DFT results

With HSE, we obtain for tin sesquioxide (Sn₂O₃) (space group No. 148) a calculated minimum direct band gap of 3.53 eV, a bandgap calculated with spin–orbit coupling (SOC) of 3.52 eV, a calculated density of 5.04 g/cm³ and an energy above the convex hull of competing phases of 47 meV per atom.